compound  symmetry  functional  average volume per atom [Å³ per atom]
Ca2RuCoSn4  Pm, monoclinic  r²SCAN  21.7